Computed values

Ag7In (space group Fm-3m) | vdW-DF-C09 | density of states within about 0.2 eV of the Fermi level: 0.199 states/eV per atom
BaIn5 (space group P6/mmm) | r2SCAN meta-GGA | density of states within about 0.2 eV of the Fermi level: 0.486 states/eV per atom | Drude plasma energy (mean over directions): 5.528 eV | Drude plasma energy (in the basal plane): 6.341 eV | Drude plasma energy (along c): 3.358 eV | resistivity times mean free path, ρλ (mean over directions): 13.85 10⁻¹⁶ Ω m² | resistivity times mean free path, ρλ (in the basal plane): 10.97 10⁻¹⁶ Ω m²
CrB-type YCo (space group Cmcm) | DFT (PBEsol) | density of states within about 0.2 eV of the Fermi level: 0.966 states/eV per atom | mean Fermi velocity: 1.739 10⁵ m/s
ZrGeSb (space group P4/nmm), +2% strain along the [001] axis, no transverse cell relaxation | DFT (PBEsol) | density of states within about 0.2 eV of the Fermi level: 0.339 states/eV per atom | energy relative to the unstrained cell: 5.474 meV/atom | uniaxial stress, positive in tension: 4.094 GPa
Mo2RuNi (space group P4/mmm) | BLYP | density of states within about 0.2 eV of the Fermi level: 0.710 states/eV per atom | mean Fermi velocity: 4.819 10⁵ m/s
AgCu2AsTe4 (space group I-42m), ε_biax = +0.8% in the (001) plane | r2SCAN meta-GGA | density of states within about 0.2 eV of the Fermi level: 0.203 states/eV per atom | energy relative to the unstrained cell: 0.564 meV/atom | mean in-plane stress, positive in tension: 0.431 GPa
CaLa2Ru (space group P4/mmm) | DFT (PBEsol) | density of states within about 0.2 eV of the Fermi level: 1.147 states/eV per atom | shear modulus (Hill average): 6.58 GPa | Young's modulus (Hill average): 18.57 GPa | elastic constant C11: 69.02 GPa | elastic constant C12: 21.04 GPa | elastic constant C13: 20.14 GPa
Ba2NiCu (space group R3m) | HSE06 hybrid DFT | density of states within about 0.2 eV of the Fermi level: 0.816 states/eV per atom | mean Fermi velocity: 3.597 10⁵ m/s